* La3InS6 (space group R3): r2SCANh calculated bandgap energy 2.9 eV
* Bi₂PbZn (space group I4̄2d, No. 122), at the lattice parameters of ZnSnBi₂: PBEsol (remark: without LO-TO splitting) maximum zone-center phonon frequency (no LO-TO splitting) 183 cm⁻¹
* Ta2NbAsP2 (space group Amm2): PBEsol (remark: without LO-TO splitting) maximum zone-center phonon frequency (no LO-TO splitting) 375 cm⁻¹
* ZrNbTi2Si4 (space group Pm): PET-OMAD-S (machine-learned potential) softest optical mode frequency at q = 0 (negative if unstable) 146.1 cm⁻¹
* ordered Mo₀.₅W₀.₅Te₂ (space group P6̄m2, No. 187), superlattice with 1/1 periodicity: rMGGAC (remark: doubtful) harmonic mean of the directional hole effective masses 1.229 mₑ
* SiSe2 (space group Ibam), at 2 GPa: r2SCAN+D3(BJ) calculated E_g (direct) 2.131 eV
* In₃PTe₄Zn (space group P1, No. 1): HSEsol calculated bandgap energy 1.5 eV
* AZTS (space group I4̄, No. 82): HSE06 calculated E_g (direct) 1.689 eV
* ordered InP₀.₅As₀.₅ (space group P2₁/m, No. 11): PET-OMAD-S (machine-learned potential) G_VRH 23.43 GPa, isotropic Young's modulus in the Voigt–Reuss–Hill (VRH) scheme 61.17 GPa, Poisson's ratio ν_H in the Hill approximation 0.305, empirically estimated Vickers hardness 3.537 GPa, longitudinal wave velocity of the polycrystalline aggregate 4.030 km s⁻¹, S-wave velocity of the polycrystalline material 2.133 km s⁻¹
* PtS₃Se₅Sn₃ (space group P3m1, No. 156): r2SCAN+rVV10 volume 24 Å³/atom
* AlAuS₂ (space group R3̄m, No. 166): AFQMC cohesion energy 4.186 eV per atom
* CaLaRu4P4 (space group Cmmm): r2SCAN+SOC volume 17 Å³/atom